Q: What does PET-OMat-S+D3(BJ) (machine-learned potential) give for In₄PAsSb₂ (R3m)?
A: The Voigt–Reuss–Hill shear modulus is 20.13 GPa, the VRH Young's modulus is 52.91 GPa, the elastic stiffness c11 is 78.56 GPa, the elastic stiffness c12 is 33.46 GPa, the elastic stiffness c13 is 28.76 GPa and the elastic stiffness c33 is 88.02 GPa.

Task: estimate the DFT-r2SCAN result for BiScO3 (R3c).
Answer: Voigt–Reuss–Hill shear modulus 44.50 GPa, VRH Young's modulus 115.4 GPa, elastic stiffness c11 193.4 GPa, elastic stiffness c12 98.89 GPa, elastic stiffness c13 41.99 GPa and elastic stiffness c33 134.2 GPa

Q: What does DFT-r2SCAN give for Sn₂GeSe₃ (P3m1)?
A: The Voigt–Reuss–Hill shear modulus is 18.17 GPa, the VRH Young's modulus is 45.69 GPa, the elastic stiffness c11 is 83.27 GPa, the elastic stiffness c12 is 23.00 GPa and the elastic stiffness c13 is 22.40 GPa.

Task: estimate the MACE-MPA-0 (machine-learned potential) result for TiPtAu (I4mm).
Answer: Voigt–Reuss–Hill shear modulus 61.49 GPa, VRH Young's modulus 165.3 GPa, elastic stiffness c11 213.5 GPa, elastic stiffness c12 176.1 GPa, elastic stiffness c13 129.7 GPa and elastic stiffness c33 300.5 GPa